Calculated properties

- Ta₂O₅ glass, reaction Ta-O + HF → Ta-F + H-O of one molecule with one Ta-O bond, initial state with the molecule next to one typical site: 2.07 Å bond, target Ta with 6 O neighbors, leaving O with 3 Ta neighbors, angles to the bond 106° and 106°: r²SCAN+rVV10 (remark: a learned potential made the glass) net Bader charge of the tantalum atom under attack 2.96 e, Bader charge of the leaving oxygen -1.24 e, Bader charge of the molecule-derived F -0.81 e, partial charge (Bader) on the transferred H 0.75 e